Computed values

Crystal; System; Functional; Remark; Result
amorphous WO3 slab model of tungsten native oxide with 4.1 OH/nm² relative to an amorphous SiO2 slab with 4.1 OH/nm²; initial uptake of tetraisopropoxohafnium with no inhibitor, precursor partial pressure 10 Pa; transition-state theory on ωB97M-V//r2SCAN+rVV10 (no better than guessing on published processes); "r2SCAN+rVV10 missed its lab check on sticking probabilities; first steps on ideal surfaces, not a film's selectivity; one patch of a glass that a learned potential made; the slab has a lower form; this approach missed its lab check on selectivity; uptake on oxidised W may be too high"; "log₁₀ of the uptake selectivity ratio, oxidized W over SiO2, at 150 °C 0.0; log₁₀ of the uptake selectivity ratio, oxidized W over SiO2, at 250 °C 0.0; log₁₀ of the uptake selectivity ratio, oxidized W over SiO2, at 350 °C 0.0"
CO adsorbed on α-cristobalite SiO2(101) with 4.9 single silanols per nm²; coverage 0.61 per nm², intact; rev-vdW-DF2//r2SCAN+rVV10; the same calculation in r2SCAN+rVV10 missed its lab check; adsorption energy, defined as E(adsorbate/surface) − E(surface) − E(free adsorbate) -0.19 eV
bare Cu(111); "C atom (bonded to 3 H and C; 2.9 Å above the adsorbate-free surface's top heavy atom) of intact adsorbed AlEt3, coverage 1.14 per nm²"; r2SCAN ΔSCF on r2SCAN+rVV10 geometries; its lab check passed, but had no case like this; EB(C 1s) (EF = 0, calibrated to one experimental line) 284.28 eV
isolated Be⁰–Na⁰ atom pair; most stable electronic state found within the spin-unrestricted approach; scalar-relativistic r2SCAN; -; "expectation value of the total spin-squared operator S² at r = 1.2 Å 0.77; expectation value of the total spin-squared operator S² at r = 1.3 Å 0.77; expectation value of the total spin-squared operator S² at r = 1.4 Å 0.77; expectation value of the total spin-squared operator S² at r = 1.5 Å 0.77; expectation value of the total spin-squared operator S² at r = 1.6 Å 0.77; expectation value of the total spin-squared operator S² at r = 1.8 Å 0.76"
gas-phase reaction MoO2Br2 + B(OH)(OSiH3)2 → MoO(OB(OSiH3)2)(OH)Br2; "second reactant: a molecular model of boron's hydroxyl; surface modeled: silica"; PBE0-D3(BJ)//ωB97X-D3(BJ); not checked against measurements; ΔH_rxn at 298 K -3.1 kJ mol⁻¹
aqueous-phase conversion of [Cu(OH)(H2O)5]⁺ to [Cu(OH)2(H2O)3] with release of H2O and H⁺; -; r2SCAN-D4/SMD//B3LYP-D4 with 12 explicit outer waters; "the same calculation in ωB97M-V/SMD missed its lab check; the method's mean absolute error on like measurements is 2.6 log units"; pKa (25 °C) 6.2
amorphous In-Ga-Zn oxide (In:Ga:Zn = 2:1:1); "O atom (bonded to 2 In, 1 Ga and 1 Zn; 2.96 Å from the defect) at interstitial H (charge +1; as a hydroxyl; nearest metals In at 2.6 Å, Ga at 2.6 Å, In at 2.7 Å, Ga at 2.8 Å and In at 2.8 Å)"; r²SCAN; "not checked against measurements; a learned potential made the glass; without the cell's charged background, about 0.2 eV higher per unit of positive charge; with the core hole its sign may differ"; "initial-state ΔBE(O 1s) vs. the O mean in the defect-free film 0.45 eV; change in the atom's initial-state O 1s binding energy on introducing the defect 0.10 eV"
bare α-Al2O3(0001); "C atom (bonded to 3 H and C; 3.1 Å above the adsorbate-free surface's top heavy atom) of intact adsorbed Ru(EtCp)2, coverage 0.73 per nm²"; r2SCAN on r2SCAN+rVV10 geometries; -; "ground-state partial charge on C from Bader analysis 0.02 e; Bader charge of C with the core hole (hole charge included) -1.09 e; screening electrons gained by the adsorbate with the core hole (Bader count, which overstates charge transfer) 0.08"